DFT results

r2SCAN gives the (101) face of AlNi₁₄Ti (P4/mmm, #123) (remark: on the TiNi7 side of (101), N next to Ti, H to Ni and Ti) a barrier to splitting adsorbed NH3 in r2SCAN of 0.84 eV and a transition-state energy for splitting NH3 in r2SCAN of -0.41 eV.
r2SCAN gives the (001) surface of Ba4SrAs4 (Cmce) (remark: on (001), N next to Ba and Sr, H to As, Ba and Sr) a barrier to splitting adsorbed NH3 in r2SCAN of 0.66 eV and a transition-state energy for splitting NH3 in r2SCAN of -0.01 eV.
r2SCAN gives the (010) surface of ZrNb2C3 (Immm) (remark: on (010), N next to Zr, H to C and Zr) a barrier to splitting adsorbed NH3 in r2SCAN of 1.06 eV, a barrier to splitting gaseous NH3 in r2SCAN of 0.21 eV and a transition-state energy for splitting NH3 in r2SCAN of 0.21 eV.
r2SCAN predicts that the (10-110) surface of SrZr4CN4 (R-3m) (remark: on (1 0 −1 10), N next to Sr, H to N and Sr) has a barrier to splitting adsorbed NH3 in r2SCAN of 0.29 eV and a transition-state energy for splitting NH3 in r2SCAN of -0.5 eV.
r2SCAN gives the (001) face of Au₃GeLa₄ (Pmm2, #25) (remark: on the first side of (001), nearest to Au and La) a barrier to splitting adsorbed NH3 in r2SCAN of 0.67 eV, an energy of NH3's fragments side by side in r2SCAN of -1.34 eV and a transition-state energy for splitting NH3 in r2SCAN of -0.07 eV.
r2SCAN gives the (011) face of Ca₂GaHg (Pmc2₁, #26) (remark: on the second side of (011), N next to Ca, H to Ca and Ga) a barrier to splitting adsorbed NH3 in r2SCAN of 0.80 eV and a transition-state energy for splitting NH3 in r2SCAN of -0.04 eV.
r2SCAN gives the (001) surface of ScZr3C4 (I4/mmm) (remark: on the ScZrC2 side of (001), N next to Zr, H to C and Zr) a barrier to splitting adsorbed NH3 in r2SCAN of 0.77 eV and a transition-state energy for splitting NH3 in r2SCAN of 0 eV.
r2SCAN predicts that the (201̄) face of AgCa₃Si₃ (C2/m, #12) (remark: on (20−1), N next to Ca, H to Ca and Si) has a barrier to splitting adsorbed NH3 in r2SCAN of 1.00 eV, a barrier to splitting gaseous NH3 in r2SCAN of 0.15 eV, an energy of NH3's fragments side by side in r2SCAN of -0.48 eV and a transition-state energy for splitting NH3 in r2SCAN of 0.15 eV.
r2SCAN predicts that the (311̄) face of N₄TaY₃ (C2/m, #12) (remark: on (31−1), N next to Y, H to N and Y) has a barrier to splitting adsorbed NH3 in r2SCAN of 0.53 eV and a transition-state energy for splitting NH3 in r2SCAN of -0.25 eV.
r2SCAN gives the (100) face of ordered Ba₀.₅Sr₁.₅Ge (P2₁/m, #11) (remark: on (100), N next to Ba and Sr, H to Ba, Ge and Sr) a barrier to splitting adsorbed NH3 in r2SCAN of 0.53 eV and a transition-state energy for splitting NH3 in r2SCAN of -0.14 eV.
r2SCAN gives the (100) face of COTi₂ (I4₁/amd, #141) (remark: on (100), N next to Ti, H to C and Ti) a barrier to splitting adsorbed NH3 in r2SCAN of 0.99 eV, a barrier to splitting gaseous NH3 in r2SCAN of 0.12 eV and a transition-state energy for splitting NH3 in r2SCAN of 0.12 eV.
r2SCAN predicts that the (112̄0) face of As₆In₅LaSr₂ (P3m1, #156) (remark: on (11−20), N next to La and Sr, H to As and La) has a barrier to splitting adsorbed NH3 in r2SCAN of 0.76 eV and a transition-state energy for splitting NH3 in r2SCAN of -0.32 eV.
r2SCAN predicts that the (011̄8) face of BiGe₃Th₄ (R3̄m, #166) (remark: on (01−18), N next to Th, H to Ge and Th) has a barrier to splitting adsorbed NH3 in r2SCAN of 1.21 eV, a barrier to splitting gaseous NH3 in r2SCAN of 0.10 eV, an energy of NH3's fragments side by side in r2SCAN of -0.61 eV and a transition-state energy for splitting NH3 in r2SCAN of 0.1 eV.
r2SCAN gives the (100) face of rock salt baria (remark: on (100), N next to Ba, H to Ba and O) a barrier to splitting adsorbed NH3 in r2SCAN of 0.15 eV and a transition-state energy for splitting NH3 in r2SCAN of -0.33 eV.
r2SCAN predicts that the (011) face of Mn₄Si₅W₂ (Ibam, #72) (remark: on (011), N next to W, H to Mn and Si) has a barrier to splitting adsorbed NH3 in r2SCAN of 1.40 eV and a transition-state energy for splitting NH3 in r2SCAN of -0.07 eV.
r2SCAN predicts that the (011̄8) face of C₃HfNTi₃ (R3m, #160) (remark: on the second side of (01−18), N next to Hf, H to C and Hf) has a barrier to splitting adsorbed NH3 in r2SCAN of 0.81 eV and a transition-state energy for splitting NH3 in r2SCAN of -0.23 eV.
r2SCAN gives the (102) face of CuGeNTh (P4/nmm, #129) (remark: on (102), nearest to N and Th) a barrier to splitting adsorbed NH3 in r2SCAN of 0.65 eV, a transition-state energy for splitting NH3 in r2SCAN of -0.27 eV and an energy of NH3's fragments side by side in r2SCAN of -0.81 eV.
r2SCAN predicts that the (010) surface of Na2Ca9Sn3O4 (Cmmm) (remark: on (010), N next to Ca, H to Ca, Na and O) has a barrier to splitting adsorbed NH3 in r2SCAN of 0.11 eV and a transition-state energy for splitting NH3 in r2SCAN of -0.66 eV.
r2SCAN gives the (010) face of Al₅As₃SnTe (Cm, #8) (remark: on (010), N next to Al, H to As) a barrier to splitting adsorbed NH3 in r2SCAN of 0.96 eV, a transition-state energy for splitting NH3 in r2SCAN of -0.72 eV and an energy of NH3's fragments side by side in r2SCAN of -1.13 eV.
r2SCAN gives the (100) face of C₄Cr₄Y (I4/m, #87) (remark: on (100), N next to Y, H to C and Y) a barrier to splitting adsorbed NH3 in r2SCAN of 0.57 eV and a transition-state energy for splitting NH3 in r2SCAN of -0.54 eV.
r2SCAN gives the (201) face of C₄Hf₃U (Pmmm, #47) (remark: on (201), N next to U, H to C and U) a barrier to splitting adsorbed NH3 in r2SCAN of 0.80 eV and a transition-state energy for splitting NH3 in r2SCAN of -0.06 eV.
r2SCAN predicts that the (001) face of BCo₄Ge (Pnma, #62) (remark: on (001), next to Co) has a barrier to splitting adsorbed NH3 in r2SCAN of 1.23 eV, a barrier to splitting gaseous NH3 in r2SCAN of 0.33 eV, an energy of NH3's fragments side by side in r2SCAN of -1.12 eV and a transition-state energy for splitting NH3 in r2SCAN of 0.33 eV.
r2SCAN gives the (010) face of C₃Ca₃P₂Sr₂ (Pnma, #62) (remark: on (010), N next to Ca and Sr, H to Ca, P and Sr) a barrier to splitting adsorbed NH3 in r2SCAN of 0.51 eV and a transition-state energy for splitting NH3 in r2SCAN of -0.67 eV.
r2SCAN gives the (1̄21) face of La₅NSe₄ (P1̄, #2) (remark: on (−121), N next to La, H to La and N) a barrier to splitting adsorbed NH3 in r2SCAN of 0.45 eV and a transition-state energy for splitting NH3 in r2SCAN of -0.33 eV.